Computed values

We ran transition-state theory on optB88-vdW//r2SCAN+rVV10 (no better than guessing on published processes) on the initial uptake of bis(ethylcyclopentadienyl)ruthenium after the inhibitor (dimethylamino)trimethylsilane (100 Pa; a layer with a one-molecule gap in each cell wherever it stays) on bare Ru(0001) vs. monoclinic ZrO2(-111) hydroxylated to 4.5 nm⁻² bridging OH (partial pressure of the precursor: 10 Pa) (remark: r2SCAN+rVV10 missed its lab check on sticking probabilities; first steps on ideal surfaces, not a film's selectivity; this approach missed its lab check on selectivity; uptake on Ru(0001) may be too high) and found that its log10 of the uptake rate on Ru(0001) over that on ZrO2 (150 °C) is 27.6.